[RPBE] oxygen interstitial at the 40.5° asymmetric Σ23 grain boundary (5 -14 3)/(-5 -13 6) in body-centered cubic molybdenum, site ranked 73 of 86 from the most stable by a learned potential, 0.66 solute atoms per nm² (remark: not checked against measurements; it moved off that site as it relaxed): energy change on moving the solute from its most stable site in bulk Mo to this site (negative if bound) = -1.14 eV